DFT results

* SrTi2Ir2 [I4/mmm]: r²SCAN free-carrier plasma energy without interband screening 2.89 eV, lowest plasmon energy ħω_pl 11.44 eV, opaque-surface solar absorptance α<sub>sol</sub> 51 %, luminous transmittance T<sub>lum</sub> for a 10 nm thin film 28 %, width of the energy range where the principal components of Re ε differ in sign 0.00 eV, mean ε2 over 800–2500 nm (interband only, no Drude term) 22